First-principles data

At the r²SCAN level, TiBi2AlO6 [R3] shows a density of states N(E) averaged over approximately EF ± 0.2 eV of 0.265 states/eV per atom. At the PBEsol level, C3 Ge3 Si4 [Cm] (at 12 GPa) shows a cell volume per atom of 12.8 Å3/atom. According to HSE06, Mg1 Mn1 Mo2 O8 [P2] (-0.5% biaxial strain in the (010) plane) has a cell volume per atom of 11.1 Å3/atom. According to LDA, Ge1 Pt2 Pu2 [P4/mbm] (remark: not the ground state) has a density of states N(E) averaged over approximately EF ± 0.2 eV of 2.769 states/eV per atom, a spin polarisation in the vicinity of the Fermi level of 84.73 % and a maximum local spin moment of 4.529 μ_B. According to evGW0@r2SCAN, C2H7NS [Cc] has a calculated energy gap of 6.37 eV. According to HSE06, Al3 Au4 La1 [P4/mmm] has an E_f of -0.57 eV atom⁻¹. According to PBEsol, As1 Cd1 In1 S1 [R3m] has a length of lattice vector a of 4.229 angstrom, a cell length c of 20.61 angstrom, a density of 5.217 g/cm^3 and a mean NN distance of 2.561 angstrom. At the HSE06 level, Hf3 Si4 Ta3 [Amm2] shows a calculated energy gap of 0.00 eV. At the PET-OMat-S (machine-learned potential) level, Sc4PtZnAlGa [R3m] shows an elastic tensor component C44 of 21.28 GPa, a Poisson's ratio (Hill) of 0.346, a polycrystalline P-wave velocity of 4.599 km s⁻¹, a vt (polycrystal) of 2.234 km s⁻¹ and an elastic Debye temperature θD of 280.6 K. According to PET-OMat-S (machine-learned potential), Ni1 Ta1 [Pnma] has an E_f of -0.19 eV atom⁻¹. At the r2SCANh level, Ga2 N4 Sc1 Y1 [I-4m2] shows a calculated Eg (direct) of 2.617 eV and a median optical transition energy of 6.734 eV. At the HSE06 level, Au3 Sc5 [P4/mmm] shows a calculated energy gap of 0.00 eV.